Computed values

With HSE06, we obtain for gallium substituting for boron (Ga_B) in YMn2B2 [No. 139] (1 in every 10 substituted) (remark: doubtful: the cell isn't fully relaxed) a N(E) within ~0.4 eV of EF of 0.319 states/eV per atom, a spin polarization near EF of 36.08 %, a net spin magnetic moment per cell of 34.14 μB and a largest local magnetic moment (spin contribution) of 3.627 μB.
Calculations on tin substituting for silicon (Sn_Si) in MgLaRhSi2 [No. 119] (1 in every 10 substituted) with PBEsol yield a N(E) within ~0.4 eV of EF of 0.500 states/eV per atom.
With r2SCAN, we obtain for Ba4Sc3O10 [I4/mmm] a N(E) within ~0.4 eV of EF of 0.970 states/eV per atom.
With HSE06, we obtain for lithium substituting for gallium (Li_Ga) in D019 Fe3Ga (1 in every 6 substituted) a N(E) within ~0.4 eV of EF of 0.365 states/eV per atom, a spin polarization near EF of -44.94 %, a net spin magnetic moment per cell of 49.83 μB and a largest local magnetic moment (spin contribution) of 2.962 μB.
With HSE06, we obtain for Ca2Co3O8 [No. 12] a N(E) within ~0.4 eV of EF of 0.013 states/eV per atom and a largest local magnetic moment (spin contribution) of 0.916 μB.
With HSE06+D3(BJ), we obtain for phosphorus substituting for arsenic (P_As) (3-fold site) in As3Se2 [No. 166] (1 in every 21 substituted) a N(E) within ~0.4 eV of EF of 0.331 states/eV per atom.
With HSE06, we obtain for a neutral vacancy on the barium sublattice (V_Ba) in BaMg2AgGa [No. 107] (cell size N_atoms = 25) a N(E) within ~0.4 eV of EF of 0.510 states/eV per atom.
With HSE06, we obtain for a neutral Sn-on-Nb antisite in NbNi2Sn [Fm-3m] (32-atom cell) (remark: doubtful) a N(E) within ~0.4 eV of EF of 0.359 states/eV per atom.
Calculations on MgTi5N6 [No. 12] with BEEF-vdW yield a N(E) within ~0.4 eV of EF of 0.329 states/eV per atom.
With rev-vdW-DF2, we obtain for ordered TaTe1.75S0.25 [No. 6] (remark: doubtful: the cells may differ in a second way, such as a distortion that only some of them made, so their differences needn't come from the stated change) a N(E) within ~0.4 eV of EF of 0.554 states/eV per atom and an excess enthalpy over a mechanical mixture of R3m TaS2 and R3m TaTe2 of -2.389 meV atom⁻¹.
Calculations on gallium substituting for zinc (Ga_Zn) (11-fold site) in Ir2AuZn4 [No. 65] (1 in every 16 substituted) with r2SCAN yield a N(E) within ~0.4 eV of EF of 0.258 states/eV per atom.
With r2SCAN+rVV10, we obtain for Co6Al5CdSi3 [No. 157] (far configuration) a N(E) within ~0.4 eV of EF of 0.598 states/eV per atom.
Calculations on zinc substituting for platinum (Zn_Pt) in Sr5Pt2Sn [No. 69] (1 in every 8 substituted) with HSE06 yield a N(E) within ~0.4 eV of EF of 0.498 states/eV per atom.
With vdW-DF2, we obtain for neutral magnesium on the aluminum site (Mg_Al) in Mg2Au4AgAl [No. 166] (cell size N_atoms = 32) a N(E) within ~0.4 eV of EF of 0.263 states/eV per atom.
Calculations on Mn2NbGe [No. 40] with r2SCAN (remark: doubtful: a missing or small moment may come from starting with too little spin, or none) yield a N(E) within ~0.4 eV of EF of 0.825 states/eV per atom, a shear modulus (VRH average) of 98.39 GPa, a modulus of elasticity (Hill average) of 257.8 GPa, a Γ-point frequency of the computational cell's topmost phonon branch of 302.1 cm⁻¹ and an excess enthalpy over a mechanical mixture of Pm-3n Mn3Ge and Pm-3n Nb3Ge of 228.5 meV atom⁻¹.
Calculations on Re substituting for Sn in Cu2SnTe3 [Cm] (1 in 5) with r2SCAN yield a N(E) within ~0.4 eV of EF of 0.202 states/eV per atom.
Calculations on a neutral vacancy on the hafnium sublattice (V_Hf) in HfZrSbAs [No. 187] (cell size N_atoms = 32) with optB88-vdW yield a N(E) within ~0.4 eV of EF of 0.447 states/eV per atom.
With HSE03, we obtain for lead substituting for platinum (Pb_Pt) in CaPt2O4 [No. 131] (1 in every 8 substituted) a N(E) within ~0.4 eV of EF of 0.505 states/eV per atom.
Calculations on Ba2Ir2AlIn7 [P2/m] with PBEsol yield a N(E) within ~0.4 eV of EF of 0.342 states/eV per atom, a shear modulus (VRH average) of 34.26 GPa, a modulus of elasticity (Hill average) of 86.48 GPa, a Γ-point frequency of the computational cell's topmost phonon branch of 430.7 cm⁻¹, an excess enthalpy over a mechanical mixture of Pmma BaIrIn4 and Pmma BaIrAl4 of -32.98 meV atom⁻¹ and a Poisson's ratio (Voigt–Reuss–Hill average) of 0.262.
With r2SCAN, we obtain for a neutral vacancy on the carbon sublattice (V_C) (next to 6 Ti) in HfTi4C2N3 [No. 160] (cell size N_atoms = 40) a N(E) within ~0.4 eV of EF of 0.331 states/eV per atom.
With r2SCAN+D3(BJ), we obtain for ZrNb3Al2C2 [P3m1] a N(E) within ~0.4 eV of EF of 0.341 states/eV per atom.
Calculations on a substitutional molybdenum impurity (Mo_Sn) in alpha-Sn [No. 227] (1 in every 32 substituted) with HSE12 (remark: doubtful: the average over energy may be far from the value at the Fermi level itself, and can even change the other way) yield a N(E) within ~0.4 eV of EF of 0.049 states/eV per atom and a spin polarization near EF of 59.38 %.
Calculations on Y6CoCu5 [Immm] with BEEF-vdW yield a N(E) within ~0.4 eV of EF of 0.741 states/eV per atom.
Calculations on L12 NbIr3 with MS-B86bl yield a N(E) within ~0.4 eV of EF of 0.416 states/eV per atom.